Compound & System & Method & Remark & Result \\
\hline
Ru segregant at the N-terminated Mo(110)/TiN(111) coincidence interface & substituting on the most open Mo site, one solute atom per 0.98 nm², matched at 14:13 surface cells, rotated by 0.8°, TiN strained by 0.2% and -2.7% & DFT (r2SCAN) & not checked against measurements; an idealized interface, with no sites tried inside the TiN & segregation energy from a substitutional site in bulk Mo (negative if bound) -0.34 eV \\
Mn at the Σ5 (001) twist boundary in body-centred cubic Mo & one solute atom per 0.99 nm² & DFT (r2SCAN) & this method missed its lab check & segregation energy from a substitutional site in bulk Mo (negative if bound) (most stable site) -0.45 eV \\